Simulation summary

H on O's site in a stack of monoclinic HfO₂(001) between TiN(111) electrodes, 2.0 angstrom from the electrode's outer atomic plane at interface no. 1, bonding partners 2 Hf and 1 Ti, 6.3×10¹³ per square centimetre by GGA-PBEsol (remark: one site in one model; not checked against measurements) -> E^f at E_F of the metal electrode, vs. H₂ and O₂ molecules 4.78 eV